amorphous HfO2 with 6.7 OH per nm², reaction O-H* + Si3H8 → O-SiH(SiH3)2* + H2, 1.19 nm² cell
functional: r2SCAN+rVV10
remark: not checked against measurements; one patch of a glass that a learned potential made
reaction energy (from the separated reactants to the adsorbed products): -1.30 eV
reaction energy (from the separated reactants to the separated products): -1.19 eV
desorption energy of the gaseous product: 0.11 eV

clean TiN(100), reaction [C5H8N]* + Ru(EtCp)2 → EtCp* + [C5H8N]Ru(EtCp)* (Ru(EtCp)2 = bis(ethylcyclopentadienyl)ruthenium) at a full inhibitor layer of pentanenitrile (bound by BuCN → C5H8N* + ½ H2; 2.8 per nm²), less one molecule per cell,, 1.78 nm² of surface per supercell
functional: rev-vdW-DF2//r2SCAN+rVV10
remark: not checked against measurements
reaction energy (from the separated reactants to the adsorbed products): 0.17 eV

bare Ru(0001), reaction Ru(tmm)(CO)3 → C7H5O3Ru* + H* (by C-H scission; Ru(tmm)(CO)3 = tricarbonyl(trimethylenemethane)ruthenium) at a full inhibitor layer of pinacolborane (bound by HBpin → BC6H12O2* + ½ H2; 2.5 per nm²), 1.57 nm² cell
functional: optB88-vdW//r2SCAN+rVV10
remark: not checked against measurements; the inhibitors move aside, over an unknown barrier
reaction energy (from the separated reactants to the adsorbed products): 0.64 eV

bare cubic TaN(100), distorted, reaction EtOH → OEt* + H* (by O-H scission, on the surface's metal atoms; EtOH = ethanol), 1.54 nm² cell
functional: r2SCAN+rVV10
remark: not checked against measurements; a structure isn't fully relaxed; the ideal slab's distortion is peculiar to this cell
reaction energy (from the separated reactants to the adsorbed products): -2.54 eV

bare W(110) slab, reaction LaCp3 → C15H14La* + H* (by C-H scission; LaCp3 = tris(cyclopentadienyl)lanthanum) at a full inhibitor layer of aniline (bound by aniline → C6H6N* + ½ H2; 2.7 per nm²), 1.48 nm² of surface per supercell
functional: optB88-vdW//r2SCAN+rVV10
remark: not checked against measurements; the inhibitors move aside, over an unknown barrier
reaction energy (from the separated reactants to the adsorbed products): -0.50 eV

amorphous SiO2 with 4.1 OH/nm², reaction [C6H6O3P]* + Ru(tmm)(CO)3 → [C6H6O3P]Ru(tmm)(CO)2* + CO (Ru(tmm)(CO)3 = tricarbonyl(trimethylenemethane)ruthenium) at a full inhibitor layer of phenylphosphonic acid (bound by PhPO3H2 + OH* → PC6H6O3* + H2O; 3.4 per nm²), less one molecule per cell,, 1.45 nm² of surface per supercell
functional: rev-vdW-DF2//r2SCAN+rVV10
remark: not checked against measurements; one patch of a glass that a learned potential made; the slab has a lower form
reaction energy (from the separated reactants to the adsorbed products): 0.54 eV
reaction energy (from the separated reactants to the separated products): 0.68 eV

amorphous Al2O3 with 7.2 OH per nm², reaction [C6H5O3P]H* + MoCl5 → [C6H5O3P]MoCl4* + HCl at a full inhibitor layer of phenylphosphonic acid (bound by PhPO3H2 + OH* → PC6H6O3* + H2O; 3.6 per nm²), less one molecule per cell,, 1.11 nm² cell
functional: HSE06-D3(BJ)//r2SCAN+rVV10
remark: not checked against measurements; one patch of a glass that a learned potential made; the reference layer relaxed to a lower form; the slab has a lower form
reaction energy (from the separated reactants to the separated products): -0.33 eV

bare Mo(110) slab, reaction Si(NCO)4 → Si(NCO)3* + NCO* at a full inhibitor layer of butanethiol (bound by BuSH → C4H9S* + ½ H2; 5.9 per nm²), less one molecule per cell,, 1.54 nm² of surface per supercell
functional: r2SCAN+rVV10
remark: not checked against measurements; the inhibitors move aside, over an unknown barrier
reaction energy (from the separated reactants to the adsorbed products): -1.12 eV